DFT results

Compound & Space group & Functional & Result \\
\hline
Rb$_2$CuBrF$_6$ & #139 & r²SCAN & electron density of states mass 4.6 m_e; effective density of conduction states at 300 K 2.5e+20 per cm³; distance to the next conduction band 2.50 eV; hole mass 5.1 m_e; hole density of states mass 15 m_e; effective density of valence states at 300 K 1.4e+21 per cm³ \\
Y$_2$CoIr$_3$Si$_4$ & #115 & r²SCAN & absorption of a small sphere in water (400 to 700 nm) 20 μm²/μm³; absorption of a small sphere in water (700 to 1350 nm) 5.4 μm²/μm³ \\
C$_{11}$H$_{11}$Cl$_2$N$_3$O$_3$ & #2 & r²SCAN+rVV10 & volume 10.1 Å³ per atom \\
Zr$_5$InSb$_2$ & #140 & r²SCAN & colour CIELAB (L*) 74; colour CIELAB (a*) 1; colour CIELAB (b*) 7; colour CIELAB (C*) 7 \\